DFT results

[DFT (r2SCAN)] chalcopyrite-type BeP2Si: relative permittivity εr (electronic contribution, averaged over directions) = 8.680, long-wavelength index of refraction (isotropic average) = 2.946
[DFT (r2SCAN)] AgAl2Co4Cu (space group Cmmm): cell volume per atom = 13 Å^3/atom
[DFT (LDA)] MnCo2Al (space group Fm-3m), +1.6% biaxial strain in the (001) plane: mean density of states in a window of roughly ±0.2 eV centred on EF = 0.600 states/eV per atom, Fermi velocity averaged over the Fermi surface = 1.516 10⁵ m/s, spin polarisation of the electronic states near the Fermi level = 79.79 %, largest atomic spin magnetic moment = 2.514 Bohr magnetons
[HSEsol] SSe3Sr4 (space group Pmmm): calculated bandgap = 3.0 eV
[DFT (PBEsol)] ZnInCd3 (space group Cm), on the lattice of ZnInGa3: frequency of the lowest Γ-point optical mode (negative values denote imaginary frequencies) = 45.02 cm-1
[HISS] CGe3Si2 (space group P3m1), (10-10) biaxial strain, ε = +0.5%: cell volume per atom = 18 Å^3/atom
[DFT (LDA)] SSeW (space group R3m), (0001) biaxial strain, ε = +1.5%: cell volume per atom = 19 Å^3/atom
[DFT (PBEsol)] C2GaSc4ZnZr2 (space group I4/mmm): polycrystalline transverse sound velocity = 4.339 km/s, Debye temperature derived from elastic moduli = 548.6 K